Simulation summary

Calculations on gadolinium indate (GdInO3) (space group Pnma, #62) with HSE06 yield a calculated largest energy gap near the Fermi level of 4.217 eV, a calculated energy gap between occupied and unoccupied states of 4.217 eV and a maximum local spin moment of 6.926 μB.
With PBEsol, we obtain for LaPtGa2Al4 (space group P4/mmm, #123) a density of states N(E) averaged over approximately EF ± 0.4 eV of 0.217 states/eV per atom.
Calculations on HfRhCuAl (space group F-43m, #216) with MACE-MPA-0 (machine-learned potential) yield a vL (polycrystal) of 4.436 km/s, a polycrystalline transverse sound velocity of 1.803 km/s and an elastic-constant Debye temperature TD of 244.3 K.
With PBEsol, we obtain for Ca2AlSi (space group Amm2) a B0 of 47 GPa.
With r²SCAN, we obtain for the Si_Sb defect in ordered In0.5Al0.5P0.5Sb0.5 (space group P222_1, #17) (1 in 8) a length of lattice vector a of 5.992 Å, a lattice parameter b of 6.031 Å, a length of lattice vector c of 5.941 Å, a mean distance between the dopant and its 4 nearest neighbours of 2.500 Å and a ΔV/V (per-atom volumes) of -1.567 %.
Calculations on the (1 0 0) facet of ZrGaSe (space group P4/nmm, #129) (5.5 Å film) with HISS yield a calculated band gap of 0.00 eV.
Calculations on Ta2MoFe (space group Fm-3m, #225) with LDA (remark: doubtful) yield a ⟨vF⟩ of 2.990 10⁵ m/s.
Calculations on Au substituting for Ag in Ca2Pd3AgAs4 (space group P-4m2) (1 in 4) with HSE06 yield a density of states N(E) averaged over approximately EF ± 0.4 eV of 0.288 states/eV per atom.
Calculations on YPd5Al2 (space group Fmmm) with rev-vdW-DF2 (remark: doubtful) yield a density of states N(E) averaged over approximately EF ± 0.4 eV of 0.265 states/eV per atom.
Calculations on the neutral Vac_V defect in VPd9Zn2 (space group P4/mmm, #123) (48-atom cell, from the pure elements) with HSE06 (remark: doubtful: it includes the strain energy of another functional's geometry) yield an E_form of 2.78 eV.
With MACE-MPA-0 (machine-learned potential), we obtain for the neutral V_Si defect in Cs2SiH6 (space group Fm-3m, #225) (36-atom cell, from the pure elements) (remark: doubtful) an E_form of 1.46 eV.
Calculations on Ta8Ru (space group I4/mmm, #139) with PBEsol yield a C33 of 291.3 GPa, a C44 of 73.73 GPa, a νH of 0.371, a vL (polycrystal) of 4.278 km/s, a polycrystalline transverse sound velocity of 1.935 km/s and an elastic-constant Debye temperature TD of 252.2 K.
Calculations on a sheet of Mo3S3SeTe2 (space group Cm) (2 layers) with r²SCAN+D3(BJ) yield a hole eff. mass (directional harmonic avg.) of 2.041 m_0.
Calculations on a neutral Ag vacancy in CaAg2 (space group Imma) (24-atom cell) with HSE06 yield a density of states N(E) averaged over approximately EF ± 0.4 eV of 0.368 states/eV per atom.
With HSE06, we obtain for the (0 1 0) facet of TiBi2 (space group Fddd, #70) (10.1 Å film) a density of states N(E) averaged over approximately EF ± 0.2 eV of 0.501 states/eV per atom.
With r²SCAN, we obtain for BaAg2In2 (space group P4/nmm) an average volume per atom of 27.0 Å³/atom.
Calculations on the (1 1 0) facet of Ta4Al5 (space group I4/mmm, #139) (12.5 Å film) with SevenNet-l3i5 (machine-learned potential) yield a surface energy σ of 2.35 J/m^2.
Calculations on the (0 1 0) facet of Y2IrNi (space group Amm2, #38) (3.9 Å film) with HSE12s yield a density of states N(E) averaged over approximately EF ± 0.2 eV of 0.508 states/eV per atom.
With r²SCAN+SOC, we obtain for the neutral Ti_W defect in Nb2WTiC4 (space group R3m, #160) (32-atom cell, from the pure elements) (remark: doubtful: it includes the strain energy of another functional's geometry) an E_form of -2.87 eV.
Calculations on the Si_Ti defect in Ti2Rh (space group I4/mmm, #139) (1 in 18) with PET-OMat-S (machine-learned potential) yield a substitutional energy of -0.46 eV.
With CHGNet 0.3.0+D3(BJ) (machine-learned potential), we obtain for the (110) surface of K2PdF4 (space group C2/m) (5.0 Å film) a surface energy σ of 0.38 J/m^2.
Calculations on F substituting for Cl (4-fold site) in RbBeCl3 (space group C2/m) (1 in 18) with r²SCAN+SOC yield a calculated largest energy gap near the Fermi level of 6.210 eV and a calculated energy gap between occupied and unoccupied states of 6.210 eV.
Calculations on AgAl2In3Se8 (space group P-4, #81) with AK13 yield a mean clamped-ion dielectric constant of 5.587 and a n∞ (orientational average) of 2.364.
With r²SCAN, we obtain for the neutral V_Zr defect in ZrTiPd (space group P4/mmm, #123) (54-atom cell) an average outward relaxation of the first-neighbor shell around the defect of -0.019 Å and a displacement d_max of the most displaced host atom of 0.126 Å.
With PET-OMat-S (machine-learned potential), we obtain for the (0001) surface of Au2CuZn4 (space group R-3m) (13.6 Å film) a surface energy σ of 0.69 J/m^2.
With r²SCAN, we obtain for a (110) film of Hf5In3 (about 11 Å thick ({100} on the underlying cubic axes), with Ga for the outermost In) a density of states N(E) averaged over approximately EF ± 0.2 eV of 0.933 states/eV per atom.
Calculations on the (11-20) surface of Au5CuSn6 (space group P-31m) (11.2 Å film) with r²SCAN yield a work function Φ of 4.45 eV.
With SevenNet-l3i5 (machine-learned potential), we obtain for Ga substituting for Be (site 2 of 2) in Be2SnSiAs4 (space group I-4) (1 in 10) a substitutional energy of -0.05 eV.
With PBEsol, we obtain for the (1 0 1) facet of Sc8InS4 (space group I4/m, #87) (3.4 Å film) a density of states N(E) averaged over approximately EF ± 0.2 eV of 1.546 states/eV per atom.
Calculations on YbCoIn5 (space group P4/mmm, #123) with r²SCAN (remark: doubtful: the average over energy may be far from the value at the Fermi level itself, and can even change the other way) yield a density of states N(E) averaged over approximately EF ± 0.4 eV of 1.399 states/eV per atom.
With MS-B86bl, we obtain for the Si_Sn defect (site 2 of 2) in BeCdSn2As4 (space group I-4, #82) (1 in 8) a calculated largest energy gap near the Fermi level of 0.428 eV and a calculated energy gap between occupied and unoccupied states of 0.428 eV.
Calculations on Nb2WSi4Ge2 (space group C2) with AM05 yield a density of states N(E) averaged over approximately EF ± 0.4 eV of 0.324 states/eV per atom.